Calculated properties

Ga2Al2AsSb3 [R3m], -2.25% uniaxial strain along [0001], other dimensions held / DFT (PBEsol) (remark: without LO-TO splitting) / highest Γ-point phonon frequency 340 cm-1